Simulation summary

Te2O5 (space group P21) / HSE06 with spin-orbit coupling / minimum direct gap minus fundamental gap from HSE06 with spin-orbit coupling 0.20 eV / HSE06 energy gap without minus with spin-orbit interaction 0.01 eV
trigonal CoBaO2 (space group P3_121, no. 152), ion: O, by: vacancy, directions: 3 / r²SCAN (on a learned potential's structures, which DFT didn't relax again where its forces were small, with any size correction from that potential's own relaxations) / 3D percolation barrier for vacancy-mediated O migration 1.07 eV
hexagonal IrB(11-21) surface (space group P-6m2, no. 187) / DFT (r2SCAN) / E_surf 1.93 J/m2
trigonal Ru2BiO6 (space group P-31m, no. 162) / DFT (r2SCAN) / compression modulus 145 GPa
tetragonal Rh4CaGe6 (space group I-42m, no. 121) / DFT (PBEsol) / mass density 7.76 g cm⁻³ / DOS at EF 0.19 per eV per atom
tetragonal Hf4ScN4 (space group I4/m, no. 87) / r²SCAN, from the elastic constants / polycrystalline P-wave velocity VP 5.91 km s⁻¹ / polycrystalline shear wave velocity vs 3.46 km s⁻¹ / Debye temperature (TD) derived from the elastic tensor 486 K
monoclinic RuNd2LiO6 (space group P2_1/c, no. 14) / DFT (r2SCAN) / mass density 6.82 g cm⁻³ / energy relative to competing phases -45 meV per atom
rhombohedral Sn2KCsO3(0001) surface (space group R-3m, no. 166) / r²SCAN+rVV10 (remark: the crystal distorts in a learned potential) / electron affinity Eea calculated with a semilocal XC functional 1.24 eV / semilocal IP 2.47 eV